Computed values

crystal & case & functional & nearest-neighbour Zr–O distance, charge state +1 [Å] & off-center displacement of Zr (charge state +1) [Å] \\
\hline
alpha-SnO & zirconium at the tin position & r²SCAN+rVV10 & 2.07 & 0.19 \\